Simulation summary

We ran PET-OMat-S+D3(BJ) (machine-learned potential) on Cd substituting for Hg in Ag2HgSnSSe3 (space group Cm) (1 in 4) and found that its ΔE_sub is -0.80 eV.

We ran HISS on a (100) slab of VRb2Cl3F (space group Immm, #71) (slab thickness = 4.2 Å) (remark: not the ground state) and found that its net magnetic moment μ is 0.43 μB per atom.

When Nb3S4 (space group P6_3/m, #176) is calculated with LDA (remark: doubtful: it includes the strain energy of another functional's geometry), the formation energy from the elements is -1.34 eV per atom.

We ran PBEsol on a (11-20) slab of Cd2RaAs2 (space group P-3m1, #164) (slab thickness = 9.1 Å) and found that its specific surface energy is 0.55 J m⁻².

When Ta5Mo4 (space group I4/mmm) is calculated with MS0, the N(E) within ~0.2 eV of EF is 0.677 states/eV per atom.

We ran HSE12 on AuLaO3 (space group P2_1/m, #11) and found that its calculated largest spacing between adjacent energy levels near the Fermi level is 3.923 eV and its calculated energy separation between the highest filled and lowest empty states is 3.923 eV.

We ran EV93 on a (110) slab of CoRh4 (space group I4/m, #87) (slab thickness = 12.5 Å) and found that its N(E) within ~0.2 eV of EF is 1.658 states/eV per atom, its spin polarisation near the Fermi level is -9.03 % and its highest spin moment of any atom is 2.003 μB.

When Cd2SiO4 (space group Fddd) is calculated with B1WC, the calculated largest spacing between adjacent energy levels near the Fermi level is 2.975 eV and the calculated energy separation between the highest filled and lowest empty states is 2.975 eV.

When a (101) slab of AlAuS2 (space group P4_2/m, #84) (slab thickness = 8.3 Å) is calculated with mTASK, the ionisation energy is 6.52 eV.

When the neutral strontium vacancy (8-fold site) in SnGa2Sr5 (space group Fmmm, #69) (32-atom simulation cell, with respect to the elemental phases) is calculated with HSE06 (remark: doubtful: it includes the strain energy of another functional's geometry), the defect formation energy is 1.53 eV.

Measurements on Al2Ti (I41/amd) find a = 3.971 Å (η, HfGa2 type). We ran PBEsol on r-Al2Ti and found that its a-axis length is 3.934 Å and its unit-cell parameter c is 24.12 Å.

We ran PBEsol on MgPb5TeSe3S2 (space group I4mm, #107) (remark: doubtful: the cell and its end members may not have kept one structure) and found that its E_mix (ref. Pb5MgSe3S3 and Pb5MgTe3Se3, both P4/mmm) is 9.936 meV per atom.

We ran HSE12s on a substitutional sulfur impurity at the oxygen site (site 4 of 4) in Sr4Ba3O7 (space group Immm, #71) (1 in every 14 substituted) and found that its calculated largest spacing between adjacent energy levels near the Fermi level is 3.782 eV and its calculated energy separation between the highest filled and lowest empty states is 3.782 eV.

When NaLa2FeO6 (space group R-3) is calculated with PBEsol+DMFT, the largest lasting magnetic moment of any d shell in the paramagnetic regime is 2.872 μB and the largest instantaneous d-shell magnetic moment is 3.135 μB.

We ran PBEsol on a substitutional carbon impurity at the phosphorus site (next to 1 Al and 3 Ga) in AlGa7N6P2 (space group Cm, #8) (1 in every 4 substituted) and found that its N(E) within ~0.4 eV of EF is 0.056 states/eV per atom.

When ScAlN2 (space group P3m1) is calculated with HSE12, the calculated direct gap Eg,dir is 4.764 eV.